Computed values

HSE06 (partly with r2SCAN force constants) + T-matrix and Boltzmann transport run on 4H-silicon carbide, Ta substitutional on Si, 4H structure, k site of the Si sublattice, defect charge +1, 1e20 defects per cm³, phonon-carrier scattering excluded, isotropic average (remark: the same calculation in r2SCAN missed its lab check on dopants that give free carriers; from a small supercell, whose images affect the defect strongly) finished: lattice thermal conductivity at 300 K (with only the defect's mass change) = 149 W/(m K)